Computed values

compound; case; functional; remark; theoretical VBM–CBM gap (counting any defect levels) [eV]
HfO₂ in the centrosymmetric orthorhombic Pbcn structure with yttrium and scandium substituting for 3.12% and 3.12% of the cations, respectively, and charge-balancing vacancies at 1.56% of the oxygen positions; stress-free, one quasi-random Hf30YScO63 cell; HSE06 on r2SCAN+rVV10 geometries; not checked against measurements; 5.45